Calculations on Pt substituting for Fe in spinel MnFe2O4 (Fd-3m) (1 in 8) with PBEsol+DMFT yield a largest long-lived d-shell local moment in the paramagnetic state of 4.813 μB and an instantaneous d-shell moment (maximum over sites) of 4.832 μB.
Calculations on a neutral sodium vacancy defect (VNa) (next to 4 Bi, 1 Cs and 6 Na) in ordered Cs$_{0.5}$Na$_{2.5}$Bi (P3m1) (simulation box of 32 atoms) with GGA-PBEsol (remark: doubtful) yield a M$_{tot}$ per cell of 0.195 μB and a largest local spin magnetic moment μ$_{spin}$ of 0.017 μB.
With HSE, we obtain for the (11-20) surface of MgZn3Te4 (P3m1) (10.8 Å film) a surface energy σ of 0.24 J/m^2.
With HSE, we obtain for Au2 S1 Se5 Th2 Tl2 (Amm2) a median photon energy hν for optical transitions of 4.960 eV.